{"formula": "gas-phase abstraction Rh(EtCp)(chd) + H → Rh(cyclo[C(CHCH3)CHCHCHCH])(chd) + H2", "case": "chd: 1,3-cyclohexadiene", "xc": "transition-state theory with Eckart tunneling on PW6B95-D3(BJ)//ωB97X-D3(BJ)", "remark": "not checked against measurements", "common logarithm of the high-pressure limiting rate coefficient in cm³ molecule⁻¹ s⁻¹ at 100 °C": -11.5, "common logarithm of the high-pressure limiting rate coefficient in cm³ molecule⁻¹ s⁻¹ at 200 °C": -11.3, "common logarithm of the high-pressure limiting rate coefficient in cm³ molecule⁻¹ s⁻¹ at 300 °C": -11.1, "common logarithm of the high-pressure limiting rate coefficient in cm³ molecule⁻¹ s⁻¹ at 400 °C": -10.9}
{"formula": "gas-phase abstraction Cu(acac)2 + CH3 → Cu(CH3C(O)CHC(CH2)O)(acac) + CH4", "case": "acac: acetylacetonate", "xc": "transition-state theory with Eckart tunneling on r2SCAN-D4//ωB97X-D3(BJ)", "remark": "not checked against measurements", "common logarithm of the high-pressure limiting rate coefficient in cm³ molecule⁻¹ s⁻¹ at 100 °C": -15.1, "common logarithm of the high-pressure limiting rate coefficient in cm³ molecule⁻¹ s⁻¹ at 200 °C": -14.7, "common logarithm of the high-pressure limiting rate coefficient in cm³ molecule⁻¹ s⁻¹ at 300 °C": -14.3, "common logarithm of the high-pressure limiting rate coefficient in cm³ molecule⁻¹ s⁻¹ at 400 °C": -14.0}